Crystal; Case; Theory; Remark; min. Ru-Al bond distance [Å]; Longest Ru–Al bond length [Å]; Shortest Ru-Ru bond distance [Å]; Longest Ru-Ru bond distance [Å]; Substrate–adsorbate bond distance d(Ru–S) [Å]
clean RuAl(110); "surface Ru atom (bonded to 6 Al and 4 Ru, and to S of the adsorbate; 0.2 Å above the adsorbate-free surface's top heavy atom; one of 2 alike) beside reacted SF4 (split into FS (on Ru), F (on Al) and 2 × F (on Al and Ru)), surface coverage 1.00 nm⁻²"; r²SCAN+rVV10; other products may be lower; 2.47; 2.81; 2.76; 3.09; 2.27